Calculated properties

Q: What does rev-vdW-DF2//r²SCAN+rVV10 give for the reaction Al(PMe3)* + 3 F* → Al vacancy + AlF3(PMe3)(g) at a top Al atom (originally bonded to 5 F) on α-AlF3(01-12) at its fivefold site (1.92 nm² cell) (remark: not checked against measurements)?
A: The desorption energy of the etch product is 5.16 eV.

Q: What does RPBE//r²SCAN+rVV10 give for the reaction Ni(en)* + 2 Cl* → Ni vacancy + NiCl2(en)(g) (en = ethylenediamine) at a top Ni atom (originally bonded to 5 Cl) on (10-14) NiCl2 surface (1.44 nm² supercell) (remark: not checked against measurements)?
A: The desorption energy of the etch product is 0.94 eV.

Task: estimate the r²SCAN+rVV10 result for the reaction Hf(hfac)4* + 4 H* (on O) → Hf vacancy holding 4 H + Hf(hfac)4(g) at a top Hf atom (originally bonded to 5 O) on bare amorphous HfO2 surface (1.19 nm² supercell) (remark: not checked against measurements; a state may be metastable; crowded by its periodic images; one patch of a glass that a learned potential made).
Answer: desorption energy of the etch product 2.79 eV

Q: What does HSE06-D3(BJ)//r²SCAN+rVV10 give for the reaction GaCl3(CO)* + 3 H* (on O) → Ga vacancy holding 3 H + GaCl3(CO)(g) at a top Ga atom (originally bonded to 3 O) on adsorbate-free β-Ga2O3(010) (1.37 nm² supercell) (remark: not checked against measurements; a state may be metastable; the surface is metastable, as it has a lower form)?
A: The desorption energy of the etch product is 2.63 eV.

Q: What does RPBE//r²SCAN+rVV10 give for the reaction AlCl2* + F* → Al vacancy + AlFCl2(g) at a top Al atom (originally bonded to 3 F and 3 O) on fluorinated α-Al2O3(0001), with 10.2 F per nm² (in a rebuilt form of the surface, 1.37 nm² cell) (remark: not checked against measurements; a state may be metastable; the starting site has a lower form; the surface has many rebuilt forms, and lower ones may exist)?
A: The desorption energy of the etch product is 2.62 eV.

Task: estimate the RPBE//r²SCAN+rVV10 result for the reaction Hf(CH3)4* → Hf vacancy + Hf(CH3)4(g) at a top Hf atom (originally bonded to 6 F) on (100) HfF4 surface (1.52 nm² supercell) (remark: not checked against measurements).
Answer: desorption energy of the etch product -1.20 eV

Task: estimate the rev-vdW-DF2//r²SCAN+rVV10 result for the reaction Hf(CH3COO)2* + 2 F* → Hf vacancy + HfF2(CH3COO)2(g) at a top Hf atom (originally bonded to 6 F) on (100) HfF4 surface (1.52 nm² supercell) (remark: not checked against measurements).
Answer: desorption energy of the etch product 3.85 eV